Simulation summary

* zeta-niobium pentoxide, Zn replacing Nb (Zn_Nb), for atomic reservoirs at Δμ(Zn) = 0 eV and Δμ(Nb) = 0 eV, zero being the pure element: r2SCAN with HSE06 band edges (remark: not checked against measurements) formation energy with Fermi level at valence band top (charge -3) 14.10 eV, formation energy with Fermi level in mid gap 8.01 eV
* ordered Hf0.5Zr0.5O2 (space group P-1, no. 2), Li replacing Hf (Li_Hf), ordered alloy, at the chemical-potential limit that minimizes the defect formation energy, μ_Li = -2.77 eV and μ_Hf = -9.21 eV referenced to the elements: r2SCAN with HSE06 band edges (remark: not checked against measurements) formation energy with Fermi level at valence band top (charge -1) 6.03 eV, formation energy with Fermi level at valence band top (charge -3) 9.05 eV, formation energy with Fermi level in mid gap 0.98 eV
* gallium phosphide (GaP), Sr replacing Ga (Sr_Ga), best-case growth conditions for incorporation, μ_Sr = -2.21 eV and μ_Ga = -0.73 eV with the elemental standard states as zero: r2SCAN with HSE06 band edges (remark: not converged with the cell's size; not checked against measurements) formation energy with Fermi level at valence band top (charge +1) 3.10 eV, formation energy with Fermi level at valence band top (charge 0) 3.36 eV, formation energy with Fermi level at valence band top (charge -1) 4.16 eV, formation energy with Fermi level in mid gap 3.03 eV
* Si2CN4 (space group Aea2), Ir on C's site, with the pure elements as reservoirs: HSE06 (remark: a hybrid suits this metal reservoir poorly; not checked against measurements) formation energy with Fermi level at valence band top (charge -3) 17.43 eV, formation energy with Fermi level at valence band top (charge -4) 23.01 eV
* indium gallium zinc oxide (ZnInGaO4) (space group R3m, no. 160), Mg replacing In (Mg_In), μi = μi(pure element) for every species: HSE06 (remark: not checked against measurements) formation energy with Fermi level at valence band top (charge +1) -0.14 eV
* hexagonal molybdenum ditelluride, K replacing Mo (K_Mo), best-case growth conditions for incorporation, μ_K = -2.11 eV and μ_Mo = -0.86 eV with the elemental standard states as zero: r2SCAN+rVV10 with HSE06 band edges (remark: the defect may not keep this charge in a larger cell; not checked against measurements) formation energy with Fermi level at valence band top (charge +2) 5.41 eV
* sphalerite (zinc sulfide), Sb replacing Zn (Sb_Zn), best-case growth conditions for incorporation, μ_Sb = 0 eV and μ_Zn = -1.46 eV with the elemental standard states as zero: r2SCAN with HSE06 band edges (remark: an unsure finite-size correction; not checked against measurements) formation energy with Fermi level at valence band top (charge +3) -0.34 eV
* c-boron nitride, Cd replacing B (Cd_B), best-case growth conditions for incorporation, μ_Cd = 0 eV and μ_B = -1.6 eV with the elemental standard states as zero: r2SCAN with HSE06 band edges (remark: not converged with the cell's size; not checked against measurements) formation energy with Fermi level at valence band top (charge -1) 12.62 eV, formation energy with Fermi level in mid gap 9.73 eV
* cubic scandium oxide, Au at an interstitial site (Au_i), μi = μi(pure element) for every species: HSE06 (remark: a lower state may be missing; not checked against measurements) formation energy with Fermi level at valence band top (charge -1) 10.75 eV
* ordered In0.5Al0.5P (space group P-4m2, no. 115), Mo at an interstitial site (Mo_i), best-case growth conditions for incorporation, μ_Mo = -0.66 eV with the elemental standard state as zero: r2SCAN with HSE06 band edges (remark: a lower state may be missing; an unsure finite-size correction; not checked against measurements) formation energy with Fermi level at valence band top (charge +3) 2.25 eV
* bixbyite lanthanum oxide, C replacing La (C_La), substituting at Wyckoff site 24d with 6 O around it at a mean 2.45 Å, best-case growth environment for doping, C and La chemical potentials 0 and -4.7 eV versus their elemental reservoirs: r2SCAN with HSE06 band edges (remark: a lower state may be missing; not checked against measurements) formation energy with Fermi level at valence band top (charge +1) 0.27 eV, formation energy with Fermi level at valence band top (charge -1) 7.01 eV, formation energy with Fermi level in mid gap 2.73 eV
* orthorhombic yttrium fluoride, Br replacing F (Br_F), site 4c, coordination Y ×3, F ×8, d_avg = 2.63 Å, growth conditions minimizing the defect's E_form, μ_Br − μ_Br(element) = -2.82 eV, μ_F − μ_F(element) = -5.93 eV: r2SCAN with HSE06 band edges (remark: not checked against measurements) formation energy with Fermi level at valence band top (charge -4) 40.24 eV, formation energy with Fermi level in mid gap 2.21 eV
* β-Si3N4 (space group P63/m), Ge on Si's site, in the growth that favours it most, with chemical potentials relative to the elements of 0 eV for Ge and -1.6 eV for Si: r2SCAN with HSE06 band edges (remark: an unsure finite-size correction; not checked against measurements) formation energy with Fermi level at valence band top (charge -3) 16.88 eV, formation energy with Fermi level at valence band top (charge -4) 22.53 eV
* InAl3P4 (space group P-43m), Zr on In's site, an ordered alloy, in the growth that favours it most, with chemical potentials relative to the elements of -2.37 eV for Zr and 0 eV for In: r2SCAN with HSE06 band edges + a polaron self-interaction correction (remark: not checked against measurements) formation energy with Fermi level at valence band top (charge 0) 2.63 eV
* rhombohedral bismuth selenide, H replacing Se (H_Se), Wyckoff position 6c, coordinated by 3 Bi at an average distance of 2.85 Å, most favourable growth conditions, Δμ_H = -0.71 eV and Δμ_Se = -0.73 eV relative to the elemental phases: r2SCAN+rVV10 with HSE06 band edges + a hydrogenic model with r2SCAN's band mass (remark: not checked against measurements) formation energy with Fermi level at valence band top (charge 0) 2.24 eV
* tetragonal barium titanate (space group P4mm, no. 99), Gd replacing Ti (Gd_Ti), best-case growth conditions for incorporation, μ_Gd = -7.72 eV and μ_Ti = -8.88 eV with the elemental standard states as zero: r2SCAN with HSE06 band edges + a polaron self-interaction correction (remark: the perfect host is probably unstable at 0 K; the guest's 4f shell is frozen; not checked against measurements) formation energy with Fermi level at valence band top (charge 0) 1.76 eV
* ordered In0.25Al0.75As (space group P-43m, no. 215), Li replacing Al (Li_Al), ordered alloy, at the chemical-potential limit that minimizes the defect formation energy, μ_Li = -1.14 eV and μ_Al = -1.23 eV referenced to the elements: r2SCAN with HSE06 band edges + a polaron self-interaction correction (remark: not converged with the cell's size; not checked against measurements) formation energy with Fermi level at valence band top (charge -1) 2.35 eV
* ordered Ga0.875Al0.125As (space group F-43m, no. 216), Hf replacing Ga (Hf_Ga), ordered alloy, site 24g, 4 × As at ⟨d⟩ = 2.46 Å, defect-favouring growth conditions, Δμ(Hf) = -1.46 eV and Δμ(Ga) = -0.06 eV vs. the elements: r2SCAN with HSE06 band edges (remark: not checked against measurements) formation energy with Fermi level at valence band top (charge +1) 1.22 eV, formation energy with Fermi level at valence band top (charge 0) 2.51 eV, formation energy with Fermi level at valence band top (charge -1) 4.32 eV, formation energy with Fermi level in mid gap 1.96 eV
* ZrSiO4 (space group I41/amd), interstitial Ti, with the pure elements as reservoirs: HSE06 (remark: a lower state may be missing; a hybrid suits this metal reservoir poorly; not checked against measurements) formation energy with Fermi level at valence band top (charge 0) 4.31 eV, formation energy with Fermi level at valence band top (charge -1) 10.18 eV, formation energy with Fermi level at valence band top (charge -2) 16.49 eV
* luzonite Ga0.75Al0.25As (space group P-43m, no. 215), B replacing Al (B_Al), ordered alloy, at the chemical-potential limit that minimizes the defect formation energy, μ_B = -0.24 eV and μ_Al = -1.25 eV referenced to the elements: r2SCAN with HSE06 band edges (remark: not checked against measurements) formation energy with Fermi level at valence band top (charge 0) 1.00 eV, formation energy with Fermi level in mid gap 1.00 eV